the reaction O2* → 2 O* on Rh(111) precovered with 6.0 Cl per nm², 1.01 nm² cell by harmonic transition-state theory on optB88-vdW//rev-vdW-DF2 (remark: the same calculation in rev-vdW-DF2 missed its lab check on clean surfaces' barriers) → base-10 logarithm of the forward reaction rate constant in s⁻¹ at 200 °C 10.3, base-10 logarithm of the forward reaction rate constant in s⁻¹ at 300 °C 10.8, base-10 logarithm of the forward reaction rate constant in s⁻¹ at 400 °C 11.1, base-10 logarithm of the per-site reverse rate constant in s⁻¹ at 300 °C and unit coverages -6.7